Simulation summary

B3LYP-D4/C-PCM with no outer waters predicts that [GeF4(H2O)2] (solvent: water) (singlet state, octahedral geometry) has a bond length r(O-H) at the H bearing the most positive charge of 0.975 Å, a zero-point energy correction of 155.9 kJ/mol and a coordination number of Ge of 6.
B3LYP-D4/C-PCM with no outer waters predicts that [In(C2H3N3)(OH)(H2O)4]2+ in water (octahedral, singlet, ligand bound by 1 ring N, protonated at ring N; ligand, in any protonation state: 1,2,4-triazole) has a bond length r(O-H) at the H bearing the most positive charge of 0.973 Å, a zero-point energy correction of 455.3 kJ/mol and a coordination number of In of 6.
B3LYP-D4/C-PCM with no outer waters predicts that [In(C6H15NO3)(H2O)3]³⁺(aq) (capped octahedral, singlet, ligand bound by 3 alcohol OH and 1 amine N, protonated at coordinated alcohol O ×3; ligand, in any protonation state: triethanolamine) has a bond length r(O-H) at the H bearing the most positive charge of 0.973 Å, a zero-point energy correction of 790.2 kJ/mol and a coordination number of In of 7.
B3LYP-D4/C-PCM with no outer waters gives [TiO(H2O)5]2+ in water (singlet state, octahedral geometry) a bond length r(O-H) at the H bearing the most positive charge of 0.972 Å, a zero-point energy correction of 331.2 kJ/mol and a coordination number of Ti of 6.
B3LYP-D4/C-PCM with no outer waters gives [In(C4H3O4)(OH)(H2O)4]+ in aqueous media (octahedral, singlet, ligand bound by 1 carboxyl O, protonated at carboxyl O; ligand, in any protonation state: maleate) a bond length r(O-H) at the H bearing the most positive charge of 0.973 Å, a zero-point energy correction of 482.7 kJ/mol and a coordination number of In of 6.
B3LYP-D4/C-PCM with no outer waters gives [Ni(C4H5O6)(H2O)4]+ in aqueous media (octahedral, triplet, ligand bound by 1 alcohol OH and 1 carboxyl O, protonated at alcohol O, carboxyl O and coordinated alcohol O; ligand, in any protonation state: L-tartrate) a bond length r(O-H) at the H bearing the most positive charge of 0.972 Å, a zero-point energy correction of 532.7 kJ/mol and a coordination number of Ni of 6.
B3LYP-D4/C-PCM with no outer waters gives [SbF(OH)5]− in water (singlet state, octahedral geometry) a bond length r(O-H) at the H bearing the most positive charge of 0.971 Å, a zero-point energy correction of 177.5 kJ/mol and a coordination number of Sb of 6.
B3LYP-D4/C-PCM with no outer waters gives [Al(C3H7NO2)(OH)(H2O)4]2+ in water (octahedral, singlet, ligand bound by 1 carboxyl O, protonated at amine N; ligand, in any protonation state: L-alaninate) a bond length r(O-H) at the H bearing the most positive charge of 0.972 Å, a zero-point energy correction of 593.6 kJ/mol and a coordination number of Al of 6.
B3LYP-D4/C-PCM with no outer waters predicts that [CrCl2(H2O)3] (solvent: water) (square pyramidal, quintet) has a bond length r(O-H) at the H bearing the most positive charge of 0.972 Å, a zero-point energy correction of 196.7 kJ/mol and a coordination number of Cr of 5.
B3LYP-D4/C-PCM with no outer waters gives [Co(C2H2N3)(H2O)5]+ in aqueous media (octahedral, quartet, ligand bound by 1 ring N; ligand, in any protonation state: 1,2,4-triazole) a bond length r(O-H) at the H bearing the most positive charge of 0.971 Å, a zero-point energy correction of 449.0 kJ/mol and a coordination number of Co of 6.
B3LYP-D4/C-PCM with no outer waters predicts that [Cu(NO2)(H2O)5]+ in aqueous media (octahedral, doublet, ligand bound by 1 N; ligand, in any protonation state: nitrite) has a bond length r(O-H) at the H bearing the most positive charge of 0.972 Å, a zero-point energy correction of 349.9 kJ/mol and a coordination number of Cu of 6.
B3LYP-D4/C-PCM with no outer waters gives [Co(C6H5O3)(H2O)4]+ in aqueous media (octahedral, quartet, ligand bound by 1 carbonyl O and 1 phenolic O; ligand, in any protonation state: maltolate) a bond length r(O-H) at the H bearing the most positive charge of 0.971 Å, a zero-point energy correction of 522.5 kJ/mol and a coordination number of Co of 6.
B3LYP-D4/C-PCM with no outer waters predicts that [WO2(C2H4O2)(OH)2(H2O)] (solvent: water) (distorted octahedral, singlet, ligand bound by 1 carboxyl O, protonated at carboxyl O; ligand, in any protonation state: acetate) has a bond length r(O-H) at the H bearing the most positive charge of 0.972 Å, a zero-point energy correction of 312.7 kJ/mol and a coordination number of W of 6.
B3LYP-D4/C-PCM with no outer waters predicts that [Ba(OH)(H2O)7]+ in aqueous media (distorted dodecahedral, singlet) has a bond length r(O-H) at the H bearing the most positive charge of 0.970 Å, a zero-point energy correction of 449.1 kJ/mol and a coordination number of Ba of 8.
B3LYP-D4/C-PCM with no outer waters predicts that [Hf(HPO4)(OH)2(H2O)3] (solvent: water) (pentagonal bipyramidal, singlet, ligand bound by 2 phosphoryl O, protonated at phosphoryl O; ligand, in any protonation state: phosphate) has a bond length r(O-H) at the H bearing the most positive charge of 0.971 Å, a zero-point energy correction of 330.7 kJ/mol and a coordination number of Hf of 7.
B3LYP-D4/C-PCM with no outer waters gives [Sb(NH3)(OH)3] (solvent: water) (singlet seesaw complex) a bond length r(O-H) at the H bearing the most positive charge of 0.971 Å, a zero-point energy correction of 198.0 kJ/mol and a coordination number of Sb of 4.